HISS run on regular Ga atom (as a self-trapping site) near the interface of amorphous Al2O3 on amorphous InGa3Zn2O8, 4.1 Å into the amorphous InGa3Zn2O8 from interface 1, at a site bonded to 4 O, Fermi level at the VBM of amorphous InGa3Zn2O8 (remark: one site in one model; not checked against measurements) finished: formation energy from the neutral site as built (charge 0) = 0.00 eV